First-principles data

DFT (r2SCAN) gives Nb2In4Ga in P4/mbm a density of 8.20 g/cm³, a cohesive energy of 3.80 eV/atom and a states at Fermi level of 0.42 per eV per atom.

DFT (r2SCAN) gives CaYSbTe in P4/mmm a net moment of 0.0 μB/atom.